BaIrIn2 in Cmcm, (001) surface, 8.1 Å film
functional: DFT (PBEsol)
work function: 3.61 eV